Simulation summary

We ran LDA on tetragonal TaTi4W5 [P4/mmm] (remark: doubtful: it includes the strain energy of another functional's geometry) and found that its formation energy is 0.03 eV/atom.
We ran rev-vdW-DF2 on triclinic PdPtSe2O6 [P-1] (uniaxial [001] strain of -1%) and found that its calculated band gap is 0.83 eV.